rVV10 gives HfTiZr2Se2Te6 (P1, #1) a density of states within about 0.4 eV of the Fermi level of 0.365 states/eV per atom and an energy of mixing from HfZrSeTe3 and TiZrSeTe3 in the Cm structure of 2.583 meV/atom. r2SCAN meta-GGA predicts that Rh2WO6 (P42/mnm, #136) has a density of states within about 0.4 eV of the Fermi level of 0.213 states/eV per atom. DFT (PBEsol) gives In4Al2B2Sb7As (Imm2, #44) a density of states within about 0.4 eV of the Fermi level of 0.156 states/eV per atom and an energy of mixing from In2AlBAs4 and In2AlBSb4 in the Amm2 structure of 42.29 meV/atom. HSE12s gives Ge substituting for Fe in cubic perovskite SrFeO3 (Pm-3m) (12.5% Ge) a density of states within about 0.4 eV of the Fermi level of 0.100 states/eV per atom, a spin polarisation near the Fermi level of 77.69 %, a net spin moment of the cell of 28 μB and a largest spin moment on one atom of 4.037 μB. HISS predicts that Ga substituting for Sn in ScPt2Sn (P63/mmc) (1 in 8) has a density of states within about 0.4 eV of the Fermi level of 0.323 states/eV per atom. r2SCAN meta-GGA gives Zn substituting for Au (site 1 of 2) in YAu3 (Pmmn) (1 in 24) a density of states within about 0.4 eV of the Fermi level of 0.338 states/eV per atom. DFT (PBEsol) gives V2PdAg (C2/m) a density of states within about 0.4 eV of the Fermi level of 1.108 states/eV per atom, a shear modulus (Hill average) of 83.04 GPa, a Young's modulus (Hill average) of 217.9 GPa, a Poisson's ratio (Hill average) of 0.312, a longitudinal speed of sound in a polycrystal of 5.726 km/s and a transverse speed of sound in a polycrystal of 2.992 km/s. DFT (PBEsol) gives a neutral In vacancy (site 1 of 2) in In5Ga3Te8 (I4/mmm) (32-atom cell) a density of states within about 0.4 eV of the Fermi level of 0.382 states/eV per atom.